When zinc-blende-type AlN alloyed with Ca and Ta at cation fractions of 4.17% and 2.08%, respectively (fully relaxed, single Al45Ca2TaN48 SQS) is calculated with DFT-LDA (remark: not checked against measurements), the lattice constant a is 4.386 Å.

We ran transition-state theory on r²SCAN+rVV10 on MoCl5 adsorbed on a full inhibitor layer of (tert-butyl)(dimethylamino)dimethylsilane (bound by SiMe2(tBu)(NMe2) + H* → SiC6H15* + C2H7N; 2.1 per nm²) on a-SiO2 with a surface OH coverage of 4.1 per nm² (slab cell with a surface area of 1.45 nm²) (remark: not checked against measurements; one patch of a glass that a learned potential made; the slab has a lower form; with estimated vibrations) and found that its Arrhenius desorption activation energy of the intact molecule at 400 °C is 0.56 eV, its log10 of the pre-exponential factor for molecular desorption in s⁻¹ at 400 °C is 16.5, its log10(k_des/s⁻¹) for molecular desorption at 250 °C is 11.1, its log10(k_des/s⁻¹) for molecular desorption at 400 °C is 12.3 and its log10(k_des/s⁻¹) for molecular desorption at 550 °C is 13.1.

We ran r²SCAN+rVV10 on wurtzite GaN with Ca on 12.5% of the cation sites and Zr on 12.5% of the cation sites (stress-free, one quasi-random Ga36Ca6Zr6N48 cell) and found that its effective coordination number (ECN) of N is 3.7 and its average bond distance of N to its bonded neighbors is 1.983 Å.

We ran r²SCAN+rVV10 on pseudomorphic Al/Ti(0001) (overlayer coverage Θ = 1 monolayer) (remark: the slab's magnetism may be an artefact) and found that its vacuum level relative to the Fermi level is 4.43 eV, its nearest-neighbour distance between first-layer atoms and substrate Ti atoms is 2.85 Å and its magnitude of the topmost atomic layer's Hirshfeld magnetic moment per atom (spin only) is 0.00 μ_B.

We ran r²SCAN-D4//ωB97X-D3(BJ) on the gas-phase dissociative ionization e⁻ + AlH3(OMe2) → AlH2(OMe2) + H⁺ + 2 e⁻ (remark: not checked against measurements) and found that its 0 K thermochemical limit for the reaction is 17.17 eV.

We ran r2SCAN meta-GGA on an extra Ru atom in borophosphosilicate glass with three B and two P to 14 Si (mean over cells' lowest sites) (remark: not checked against measurements; the glass is a bond-switching model; inside a band) and found that its (3+/2+) triple donor level above the valence band is -0.84 eV.

We ran scalar-relativistic Hartree-Fock on an isolated pair of neutral H and Pb atoms (lowest electronic state found, relative to the separate atoms) (remark: not checked against measurements) and found that its interatomic potential at 0.3 Å is 558.1 eV, its interatomic potential at 0.35 Å is 387.7 eV and its interatomic potential at 0.4 Å is 276.0 eV.

We ran harmonic transition-state theory on optB88-vdW//rev-vdW-DF2 on SiF4* → SiF3* + F* on the Ni/Si-terminated NiSi(010) surface (lattice parameters b < a < c) (remark: the same calculation in rev-vdW-DF2 missed its lab check on barriers) and found that its log10 of the forward rate constant in s⁻¹ at 200 °C is 4.5, its log10 of the forward rate constant in s⁻¹ at 300 °C is 5.8, its log10 of the forward rate constant in s⁻¹ at 400 °C is 6.7, its log10 k_b (s⁻¹ per site, unit coverages) at 300 °C is -0.3 and its log10 of the reactive sticking coefficient at 300 °C is -7.0.

We ran ωB97M-V/C-PCM//B3LYP-D4 with no outer waters on the aqueous equilibrium [Ga(H2O)6]³⁺ + H2PO2⁻ ⇌ [Ga(H2PO2)(H2O)5]²⁺ + H2O (ligand, in any protonation state: hypophosphite) (remark: the same calculation in ωB97M-V/SMD missed its lab check) and found that its binding constant expressed as log10 K at 25 °C is 20.8.

We ran RPBE//r²SCAN+rVV10 on the reaction Ca* + 2 F* + 2 Hacac(g) → Ca vacancy + Ca(acac)2(g) + 2 HF(g) at a top Ca atom (originally bonded to 7 F) on CaF2(111) (1.52 nm² cell) (remark: r2SCAN+rVV10 missed its lab check on which materials etch) and found that its energy change of the overall reaction per etched atom is 3.87 eV.

We ran HSE06 (partly with r²SCAN force constants) + T-matrix and Boltzmann transport on Ru on C's site in 4H-SiC (P63mc) (4H polytype, quasi-cubic (k) C site, neutral, averaged over directions) (remark: the same calculation in r2SCAN missed its lab check; rough, as it's largely extrapolated to long waves; from a small supercell, whose images affect the defect strongly; rough, as it relaxed to another structure than r2SCAN's; that move may be an artifact of one k-point) and found that its lattice thermal conductivity at room temperature for a defect concentration of 1 × 10²¹ cm⁻³ is 48.9 W/m-K.

We ran r2SCAN meta-GGA on an O atom (neighbours Ga at 1.88 Å (which has 4 O), Zn at 1.89 Å (3 O), Zn at 2.07 Å (5 O); 2.48 Å from the defect) with the most spin in its sphere at interstitial H (charge 0; as H on metal; nearest metals Zn at 1.7 Å, Zn at 1.8 Å, Ga at 3.1 Å, Zn at 3.4 Å and Ga at 3.6 Å) in low-density a-InGaZnO4 (ρ = 5.53 g/cm³) (remark: a learned potential made the glass; the structure isn't a minimum in HSE06; this form is never the stable one in HSE06) and found that its ¹⁷O isotropic hyperfine coupling constant is -40.0 MHz, its ¹⁷O HFC tensor principal value of least magnitude is 4.0 MHz, its ¹⁷O hyperfine principal value (intermediate in magnitude) is 5.0 MHz and its principal ¹⁷O HFCC (largest in magnitude) is -128 MHz.